First-principles data

formula  space group  system  functional  surface formation energy [J m⁻²]
(100)-oriented YAu$_{2}$Al$_{2}$ surface  I4/mmm, tetragonal  film thickness 10.2 Å  r²SCAN+D3(BJ)  1.7
(001)-oriented Cs$_{3}$H$_{2}$F surface  Immm, orthorhombic  film thickness 19.6 Å  BLYP  0.2